1. KGaGeO4 (space group C2): r²SCAN E − E(I$\bar{4}$ order, 100% unlike pairs) 27.94 meV atom⁻¹
2. BeNaAgSiSe$_{4}$ (space group C2): r²SCAN E − E(I$\bar{4}$ order, 100% unlike pairs) 32.36 meV atom⁻¹